Calculated properties

NbSeSBr2 (space group C2/m), sheet, 2 layers / r2SCAN / VBM depth below vacuum 5.73 eV
ordered In$_{0.25}$Ga$_{0.75}$P(010) slab (space group Cm, No. 8), 9.8 Å thick film / MS2 / VBM depth below vacuum 5.52 eV